Computed values

At the MS-PBEl level, ordered Hf0.5Zr2.5AuN [I4/mmm] (remark: doubtful: the cell and its end members may not have kept one structure) shows an excess enthalpy over a mechanical mixture of Pm-3m Hf3AuN and Pm-3m Zr3AuN of -1.146 meV/atom.